Within r2SCAN+rVV10//rev-vdW-DF2, the elementary step HCOOH* + * → HCO* + OH* on Rh(100) (remark: not checked against measurements) is found to have a ΔE of reaction with adsorbates at infinite separation of -0.97 eV.